Mg3Zn5S5Te3 (P3m1), Sb substituting for Zn (site 5 of 5), 1 in 15 | PET-OMat-S+D3(BJ) (machine-learned potential) | energy of substitution: 1.90 eV
NbMo2ReS8 (Pmm2), substitutional I on the S site (next to 1 Mo and 2 Nb), 1 of 16 replaced | HSE06+D3(BJ) | energy of substitution: 0.71 eV
CaCuO2 (P4/mmm), substitutional P on the O site, 1 of 16 replaced | SevenNet-l3i5 (machine-learned potential) | energy of substitution: 4.66 eV
Cr5S8 (C2/m), Se substituting for S (site 2 of 3), 1 in 16 | PBEsol (remark: not the ground state) | energy of substitution: 0.51 eV
theta-manganese mononitride, substitutional Ni on the Mn site, 1 of 16 replaced | r²SCAN+rVV10 | energy of substitution: 1.75 eV
CaHfIr (P4/nmm), substitutional Ti on the Hf site, 1 of 8 replaced | r²SCAN+SOC | energy of substitution: 0.17 eV
β-selenium dioxide, substitutional Cd on the Se site (site 1 of 2), 1 of 16 replaced | r²SCAN+D3(BJ) | energy of substitution: 0.12 eV
SrHfP2 (R3m), Ge substituting for P (6-fold site), 1 in 14 | HSE06 | energy of substitution: 2.39 eV
Ga4As3Bi (C2), substitutional Zn on the Ga site (next to 2 As and 2 Bi), 1 of 24 replaced | PBEsol | energy of substitution: 0.24 eV
elpasolite Rb2NaCuF6, substitutional Ag on the Cu site, 1 of 4 replaced | PBEsol | energy of substitution: 1.69 eV
ZrTa3C4 (Pmmm), substitutional Sc on the Zr site, 1 of 4 replaced | PBEsol | energy of substitution: -0.08 eV
Au3Sb2 (P2_1/c), substitutional Cd on the Au site (6-fold site), 1 of 18 replaced | HSE06 | energy of substitution: 0.06 eV
SnSb2Te4 (R-3m), substitutional Mo on the Sn site, 1 of 4 replaced | LDA (remark: doubtful: it includes the strain energy of another functional's geometry) | energy of substitution: 2.45 eV
RaSrNiWO6 (F-43m), substitutional N on the O site, 1 of 24 replaced | r2SCAN (remark: not the ground state) | energy of substitution: 4.82 eV
Cs2InBiI6 (R-3), substitutional Sb on the Bi site, 1 of 4 replaced | LDA (remark: doubtful: it includes the strain energy of another functional's geometry) | energy of substitution: 0.34 eV
wurtzstannite CZTS, substitutional Nb on the Sn site, 1 of 4 replaced | PET-OMat-S (machine-learned potential) | energy of substitution: -0.76 eV
C40 CrSi2 (P6222), Ir substituting for Cr, 1 in 9 | r2SCAN | energy of substitution: 1.83 eV
MoPt2-type WPt2, substitutional Na on the W site, 1 of 9 replaced | PET-MAD-S 1.6 (machine-learned potential) | energy of substitution: 1.12 eV
C15 NbCr2 (Fd-3m), Ga substituting for Cr, 1 in 16 | MS1 | energy of substitution: -1.08 eV
Zr2PtSi2 (P4/mbm), substitutional Ir on the Pt site, 1 of 6 replaced | HSE06 | energy of substitution: -0.16 eV
Ta7NbC8 (P2/m), B substituting for C (site 4 of 4), 1 in 16 | HSE06 | energy of substitution: -0.02 eV
CaScAu4 (P4/mmm), substitutional Pt on the Au site (next to 5 Au, 4 Ca and 1 Sc), 1 of 16 replaced | r2SCAN | energy of substitution: 0.07 eV
Hf6In5Sb (Cmmm), substitutional Cd on the In site (site 2 of 3), 1 of 15 replaced | r2SCAN | energy of substitution: 0.43 eV
Sn2TiO4 (P4_2/mbc), substitutional Ca on the Sn site, 1 of 8 replaced | SevenNet-l3i5 (machine-learned potential) | energy of substitution: -3.04 eV